Simulation summary

CsScMgF6 (P312) by hybrid DFT (HSE06) (remark: doubtful: it includes the strain energy of another functional's geometry) => heat of formation -3.76 eV per atom
CsCl-type cobalt monosilicide (Pm-3m), -0.8% strain applied along the [001] axis by N12 => DOS within ~0.2 eV of EF 0.919 states/eV per atom, Fermi-surface average of vF 2.576 10⁵ m/s, degree of spin polarisation around EF -50.99 %, maximum spin magnetic moment on a single atom 0.456 μB, strain energy Es -0.239 meV/atom, uniaxial normal stress (compression negative) 0.168 GPa
GaAlBi2 (Pmm2) by DFT (r2SCAN) => mean atomic volume 32.2 Å³ per atom
SrPd3B (Imma) by MACE-MPA-0 (machine-learned potential) => bulk modulus 69 GPa
Ca3Cd2As4 (C2/m) by DFT (PBEsol) => ΘD (elastic) 276.9 K
C4N5S3 (P-1), at a pressure of 2 GPa by DFT (LDA) => DOS within ~0.4 eV of EF 0.163 states/eV per atom
Ti3InN (Pm-3m) by PBEsol+U => mean atomic volume 14.6 Å³ per atom
MAX-phase Ti2GaN, +0.8% strain applied along the [1-100] axis by DFT (r2SCAN) => average strain perpendicular to the loading direction -0.175 %
Au6Cu2Zn (Fmmm) by hybrid DFT (HSE06) (remark: doubtful: it relaxed to a cell whose proportions differ from the given one's by over 8%) => heat of formation -0.11 eV per atom
SrTlO6I (P312) by DFT (r2SCAN) => elastic stiffness constant C33 87.02 GPa, elastic stiffness constant C44 36.11 GPa, ν_VRH 0.317, vL (polycrystal) 4.625 km/s, transverse wave speed cT in a polycrystalline solid 2.395 km/s, ΘD (elastic) 321.3 K
GaBiSe4 (Cmmm) by DFT (PBEsol) => mean atomic volume 26.8 Å³ per atom
SbIn3Te6 (P2_1/m) by DFT (PBEsol) => computed direct band gap 0.379 eV
RuPt (P4/mmm) by DFT (PBEsol) => mean atomic volume 14.1 Å³ per atom
VCo2Pb (Fm-3m) by PBEsol+SOC => DOS within ~0.2 eV of EF 1.250 states/eV per atom, maximum spin magnetic moment on a single atom 0.995 μB, max. abs. orbital moment on a single atom 0.045 μB
Pb3Ag2Zn2P4 (P-3m1) by OFR2 => DOS within ~0.4 eV of EF 0.166 states/eV per atom
YNi4B (P6/mmm), at a pressure of 7.5 GPa by SevenNet-0 (machine-learned potential) => mean atomic volume 11.9 Å³ per atom
Rb2GeH5F (I4mm), in the unit cell of Rb2SiH5F by DD-r2SCANH => computed E_gap 4.41 eV
Ti3VMoN5 (R3m) by MACE-MPA-0 (machine-learned potential) => bulk modulus 257 GPa
MnPd3Cu4 (Immm) by DFT (LDA) => magnetization M 0.54 μB/atom
ScBiO4 (Cmmm), at a pressure of 2 GPa by DFT (r2SCAN) => directionally averaged hole effective mass (harmonic mean) 1.629 m0
Ag2HgSnS2Se2 (Fmm2) by DFT (r2SCAN) (remark: doubtful) => median of the energy distribution of optical transitions 3.324 eV
FeGa (Pm-3m) by rev-vdW-DF2 (remark: doubtful: it includes the strain energy of another functional's geometry) => heat of formation -0.10 eV per atom
Ti3MoAl2 (P4/mmm) by revTPSS => DOS within ~0.2 eV of EF 0.661 states/eV per atom
C14H16N2Se6 (P-1), at a pressure of 4 GPa by DD-r2SCANH => computed E_gap 1.52 eV
CuPS3 (P4_2/mnm), at a pressure of 3 GPa by DFT (PBEsol) => directionally averaged hole effective mass (harmonic mean) 1.228 m0
Co4FePtNi12 (P-1), ε = +2% along [100], all other strain components zero by HSE12 => magnetization M 1.22 μB/atom
Na2AgTlF6 (R3), -1% biaxial strain in the (11-20) plane by B3LYP => computed E_gap 3.12 eV
Cs6BiSbSe6 (R3m) by PET-OMAD-S (machine-learned potential) (remark: without LO-TO splitting) => highest phonon wavenumber at q = 0 (without LO–TO splitting) 213 1/cm
Ti3SbO2 (P-3m1) by optB88-vdW => DOS within ~0.2 eV of EF 0.858 states/eV per atom
Zr6FeCu5 (Immm) by DFT (PBEsol) => calculated density 7.713 g/cm3, mean NN distance 2.726 Å, unit-cell parameter a 4.532 Å, lattice parameter b 6.479 Å, cell parameter along the c axis 13.51 Å, average nearest-neighbor distance at the 14-coordinate Cu site 2.967 Å
LuAlH4F2 (I4/mmm) by hybrid DFT (HSE06) => computed direct band gap 4.862 eV
CsVSe2 (C2/c), (110)-layered antiferromagnetic order by mBEEF => DOS within ~0.4 eV of EF 0.503 states/eV per atom, maximum spin magnetic moment on a single atom 2.055 μB